Computed values

PBE+D3(BJ) run on W2S3Se (P3m1) finished: computed smallest direct gap = 1.448 eV